Crystal	Case	Functional	Remark	Segregation energy relative to a substitutional site in bulk Mo (negative = favorable segregation) [eV]
Sn at the Σ11 (332)[1-10] STGB in bcc Mo	replacing Mo at the most compressed boundary site, coverage of one solute atom per 0.93 nm²	r²SCAN	this method missed its lab check	0.28
chlorine at the coincidence-lattice interface between the (110) face of Mo and the (001) face of TiN	solute at the most stable interstitial site, one per 0.84 nm², 12:10 coincidence cell, 26.2° rotation, TiN strained by -1.9% and -4.1%	r²SCAN	not checked against measurements; an idealized interface, with no sites tried inside the TiN	-2.51